First-principles data

bare Cu(111), reaction C4H9S* → C4H8S + H* at a full inhibitor layer of diethyl sulfide (bound by Et2S → C4H9S* + ½ H2; 2.7 per nm²), 1.48 nm² cell by RPBE//r2SCAN+rVV10 (remark: r2SCAN+rVV10 missed its lab check on layers' densities and losses) => kinetic barrier 1.19 eV, E_rxn, adsorbed final state 0.29 eV, reaction energy ΔE, products fully separated -0.38 eV, product desorption energy -0.67 eV
bare Ru(0001), reaction C2F3O2* → C2F3O* + O* at a full inhibitor layer of CF3COOH (bound by CF3COOH → C2O2F3* + ½ H2; 6.3 per nm²), 1.57 nm² cell by transition-state theory on optB88-vdW//r2SCAN+rVV10 (remark: r2SCAN+rVV10 missed its lab check on layers' densities and losses; faster ways of decomposing weren't searched; the loss may only thin the layer; the product can fall back, so it assumes a further step that takes 1 s; the products may lie far above their lowest places; with estimated vibrations) => log₁₀ of the net reaction rate per surface site (s⁻¹) at 150 °C, side reactions ignored -10.0, log₁₀ of the net reaction rate per surface site (s⁻¹) at 250 °C, side reactions ignored -8.1, log₁₀ of the net reaction rate per surface site (s⁻¹) at 350 °C, side reactions ignored -6.9
bare W(110) surface, bis(ethylbenzene)molybdenum adsorbed on a full inhibitor layer of butanethiol (bound by BuSH → C4H9S* + ½ H2; 6.1 per nm²), 1.48 nm² cell by r2SCAN+rVV10 (remark: not checked against measurements; a structure isn't fully relaxed) => molecular adsorption energy (negative if bound) -0.57 eV
bare TiN(100) surface, reaction [C5H7O2]* + MoF6 → F* + [C5H7O2]MoF5* at a full inhibitor layer of acetylacetone (enol) (bound by Hacac → C5H7O2* + ½ H2; 3.4 per nm²), 1.78 nm² cell, gas at 10 Pa by transition-state theory on rev-vdW-DF2//r2SCAN+rVV10 (remark: not checked against measurements; each molecule is taken to wait as the bound ion; from a constrained structure, not a true saddle; its electronic state is in doubt; the adsorbed precursor is ionized, so this holds only at about one per cell; with estimated vibrations) => log10 of the forward rate constant from the adsorbed state (s⁻¹) at 400 °C -13.0
disordered RuO2 on Ru(0001) with an OH density of 3.8 nm⁻² (ruthenium native-oxide model), full inhibitor layer of butylphosphonic acid (bound by BuPO3H2 + OH* → PC4H10O3* + H2O), 1.57 nm² cell, 3.8 molecules per nm² by r2SCAN+rVV10 (remark: one patch of a glass that a learned potential made; sensitive to the site; some protons have moved) => work function φ 5.07 eV
β-Si3N4(0001) with 6.0 OH and 6.0 NH per nm², carrying the product of Mo(cht)(CO)3 → Mo(cht)(CO)2* + CO, H2 adsorbed, 1.50 nm² cell by transition-state theory on HSE06-D3(BJ)//r2SCAN+rVV10 (remark: not checked against measurements; the precursor's own reaction is doubtful; the slab has a lower form) => log10(k_des/s⁻¹) for molecular desorption at 150 °C 12.7, log10(k_des/s⁻¹) for molecular desorption at 250 °C 12.7, log10(k_des/s⁻¹) for molecular desorption at 350 °C 12.7, log10(k_des/s⁻¹) for molecular desorption at 450 °C 12.6
bare Mo(110) surface, reaction [C3H4F3S]* + MoCl5 → Cl* + [C3H4F3S]MoCl4 at a full inhibitor layer of CF3C2H4SH (bound by CF3C2H4SH → C3H4SF3* + ½ H2; 5.9 per nm²), 1.54 nm² cell, gas at 10 Pa by transition-state theory on optB88-vdW//r2SCAN+rVV10 (remark: not checked against measurements; a structure isn't fully relaxed; from a constrained structure, not a true saddle; the top may be a constrained point on the way into the layer; with estimated vibrations) => activation energy of the reaction from the adsorbed state, from the local Arrhenius slope at 400 °C 5.54 eV, log10 of the forward rate constant from the adsorbed state (s⁻¹) at 400 °C -29.1, log10 of the reaction probability per impingement at T = 400 °C -42.8
bare Co(0001) surface, reaction Mo(NtBu)2(NMe2)2 → Mo(NtBu)(NMe2)2* + NtBu* (Mo(NtBu)2(NMe2)2 = bis(tert-butylimido)bis(dimethylamido)molybdenum), 1.47 nm² cell, gas at 10 Pa by transition-state theory on r2SCAN+rVV10 (remark: this method missed its lab check on sticking probabilities; a higher saddle may lie on the way) => activation energy of the reaction from the adsorbed state, from the local Arrhenius slope at 250 °C 0.14 eV, log10 of the prefactor of the reaction from the adsorbed state in s⁻¹ at 250 °C 12.1, log10 of the forward rate constant from the adsorbed state (s⁻¹) at 250 °C 10.7, base-10 logarithm of the reverse rate coefficient in s⁻¹ at 250 °C -0.5, log10 of the reaction probability per impingement at T = 250 °C 0.0
hydroxylated (0001) face of hexagonal La2O3 at an areal OH density of 10.0 nm⁻², reaction Ru(dmbd)(CO)3 → Ru(dmbd)(CO)2* + CO (Ru(dmbd)(CO)3 = tricarbonyl(2,3-dimethylbutadiene)ruthenium), 1.20 nm² cell, gas at 10 Pa by transition-state theory on r2SCAN+rVV10 (remark: this method missed its lab check on sticking probabilities; a lower path may exist; the slab has a lower form; the surface has many forms, and lower ones may exist) => activation energy of the reaction from the adsorbed state, from the local Arrhenius slope at 250 °C 1.39 eV, log10 of the prefactor of the reaction from the adsorbed state in s⁻¹ at 250 °C 12.5, log10 of the forward rate constant from the adsorbed state (s⁻¹) at 250 °C -0.9, base-10 logarithm of the reverse rate coefficient in s⁻¹ at 250 °C 4.5, log10 of the reaction probability per impingement at T = 250 °C -11.8
a-Ta2O5 with an OH site density of 4.7 sites/nm², bis(cyclopentadienyl)dihydridomolybdenum adsorbed, 1.27 nm² cell by HSE06-D3(BJ)//r2SCAN+rVV10 (remark: not checked against measurements; one patch of a glass that a learned potential made; the slab has a lower form) => molecular adsorption energy (negative if bound) -1.60 eV
H-terminated Ge(100)-(2×1), one H per surface dimer atom, MoCl5 adsorbed, 1.28 nm² cell by transition-state theory on HSE06-D3(BJ)//r2SCAN+rVV10 (remark: not checked against measurements; an electron probably moves on adsorption; its electronic state is in doubt) => activation energy for molecular desorption from the Arrhenius equation at 250 °C 0.97 eV, log10(k_des/s⁻¹) for molecular desorption at 150 °C 5.4, log10(k_des/s⁻¹) for molecular desorption at 250 °C 7.6, log10(k_des/s⁻¹) for molecular desorption at 350 °C 9.1, log10(k_des/s⁻¹) for molecular desorption at 450 °C 10.1
a-HfO2 with an OH site density of 6.7 sites/nm², reaction imidazole* → imidazole at a full inhibitor layer of imidazole (bound by imidazole + OH* → C3H3N2* + H2O; 3.3 per nm²), 1.19 nm² cell by ωB97M-V//r2SCAN+rVV10 (remark: r2SCAN+rVV10 missed its lab check on layers' densities and losses; one patch of a glass that a learned potential made) => reaction energy ΔE, products fully separated 1.97 eV
bare Pt(111) surface, reaction C6H9* + H2 → hexyne + H* at a full inhibitor layer of 3-hexyne (bound by hexyne → C6H9* + ½ H2; 3.0 per nm²), 1.67 nm² cell by optB88-vdW//r2SCAN+rVV10 (remark: r2SCAN+rVV10 missed its lab check on layers' densities and losses) => barrier height measured from the adsorbed state 0.86 eV, ΔE‡ relative to the separated reactants 0.76 eV, largest Ea from a path minimum 0.82 eV, adsorbed-product state energy with respect to the isolated reactants -0.74 eV, reaction energy from the separated reactants to the separated products 1.25 eV, product desorption energy 2.00 eV
α-cristobalite SiO2(101) with 4.9 Cl per nm², reaction Cl* + Hf(MeCp)2Me(OMe) → Me* + Hf(MeCp)2Cl(OMe) (Hf(MeCp)2Me(OMe) = methoxo(methyl)bis(methylcyclopentadienyl)hafnium), 1.63 nm² cell by optB88-vdW//r2SCAN+rVV10 (remark: r2SCAN+rVV10 missed its lab check on barriers; a higher saddle may lie on the way) => barrier height measured from the adsorbed state 1.09 eV, ΔE‡ relative to the separated reactants 0.22 eV
clean c-TaN(100), distorted, inhibitor layer of acetic acid (bound by AcOH → C2H3O2* + ½ H2), 1.54 nm² cell, 0.6 molecules per nm² by r2SCAN+rVV10 (remark: its electronic state is in doubt; r2SCAN+rVV10's magnetism here may be an artefact) => fractional coverage based on van der Waals radii 0.10, largest opening diameter 13.0 Å, average layer height above the surface, taken at the molecules' uppermost atoms 4.0 Å
Si0.5Ge0.5(100)-2×1 surface with one chlorine atom bonded to each end of every dimer, reaction Cl* + Si3H8 → H* + SiH(SiH3)2Cl, 1.22 nm² cell, gas at 10 Pa by transition-state theory on ωB97M-V//r2SCAN+rVV10 (remark: r2SCAN+rVV10 missed its lab check on sticking probabilities; one random arrangement of the alloy) => activation energy of the reaction from the adsorbed state, from the local Arrhenius slope at 250 °C 1.34 eV, log10 of the forward rate constant from the adsorbed state (s⁻¹) at 250 °C -2.1, base-10 logarithm of the reverse rate coefficient in s⁻¹ at 250 °C -4.4, log10 of the reaction probability per impingement at T = 250 °C -15.6
bare NiSi(010), in the setting Pnma, whose b is the shortest axis, reaction HfCp(NMe2)3 → Hf(C5H5)(NMe2)2* + NMe2* (with further changes of bonds; HfCp(NMe2)3 = (cyclopentadienyl)tris(dimethylamido)hafnium), 1.13 nm² cell, gas at 10 Pa by transition-state theory on r2SCAN+rVV10 (remark: this method missed its lab check on sticking probabilities; crowded by its periodic images; the slab has a lower form) => log10 of the prefactor of the reaction from the adsorbed state in s⁻¹ at 250 °C 11.3, log10 of the forward rate constant from the adsorbed state (s⁻¹) at 250 °C 9.6
wurtzite CoO(0001) with 5.7 bridging OH per nm² (a model of native cobalt oxide), (1,3-cyclohexadiene)(p-cymene)ruthenium adsorbed, 1.40 nm² cell by HSE06-D3(BJ)//r2SCAN+rVV10 (remark: not checked against measurements) => molecular adsorption energy (negative if bound) -1.21 eV
amorphous TiO2 with 4.1 OH per nm², carrying the product of O-H* + Mo(MeCp)(CO)2(NO) → O-Mo(CO)2(NO)* + MeCpH, reaction Mo(CO)2(NO)* + H2 → Mo(CO)(NO)(H2)* + CO, 1.46 nm² cell, gas at 10 Pa by transition-state theory on optB88-vdW//r2SCAN+rVV10 (remark: not checked against measurements; one patch of a glass that a learned potential made; with estimated vibrations) => log10 of the forward rate constant from the adsorbed state (s⁻¹) at 250 °C -5.4
Si(100)-(2×1), with one NH2 and one H on each dimer, and every NH2 on the same side of the row, reaction Si-H* + Ru(EtCp)2 → Si-Ru(EtCp)* + EtCpH (Ru(EtCp)2 = bis(ethylcyclopentadienyl)ruthenium) at a full inhibitor layer of butanethiol (bound by BuSH + NH2* → C4H9S* + NH3; 3.4 per nm²), 1.18 nm² cell, gas at 10 Pa by transition-state theory on r2SCAN+rVV10 (remark: not checked against measurements; with estimated vibrations) => activation energy of the reaction from the adsorbed state, from the local Arrhenius slope at 250 °C 2.53 eV, log10 of the prefactor of the reaction from the adsorbed state in s⁻¹ at 250 °C 11.1, log10 of the forward rate constant from the adsorbed state (s⁻¹) at 250 °C -13.3, base-10 logarithm of the reverse rate coefficient in s⁻¹ at 250 °C 11.2, log10 of the reaction probability per impingement at T = 250 °C -26.0
amorphous Al2O3 with 7.2 OH per nm², carrying the product of O-H* + Ru(C6H6)(chd) → O-Ru(C6H6)(chd·H)*, reaction Ru(C6H6)(chd·H)* + H2 → Ru(chd·H)(H2)* + C6H6 (with the co-reactant's H-H bond parted), 1.11 nm² cell, gas at 10 Pa by transition-state theory on optB88-vdW//r2SCAN+rVV10 (remark: not checked against measurements; a higher saddle may lie on the way; a lower path may exist; one patch of a glass that a learned potential made; the slab has a lower form; with estimated vibrations) => activation energy of the reaction from the adsorbed state, from the local Arrhenius slope at 250 °C 0.95 eV, log10 of the forward rate constant from the adsorbed state (s⁻¹) at 250 °C 2.9, log10 of the reaction probability per impingement at T = 250 °C -9.7